DFT results

r²SCAN+rVV10 predicts that a 5-atom Co cluster on TiN(111), with a full layer of F in the places of the next N (lowest heaped or upright form) (remark: an idealized termination) has a shortest Co-Co distance within the cluster of 2.26 Å, a shortest distance to a surface F atom of 2.05 Å, a net Bader charge on the cluster of 0.74 e, a net Hirshfeld spin moment on the cluster of 10.1 μB and an adhesion energy against the free cluster frozen in this shape (positive if bound) of 0.79 eV.